We ran DFT (PBEsol) on Cl at a vacancy of Al near Al on Cu's site in tetragonal CuAl₂ (copper dialuminide) (I4/mcm) (remark: not checked against measurements) and found that its formation energy relative to that of off-center Cl on Cu's site is -0.56 eV.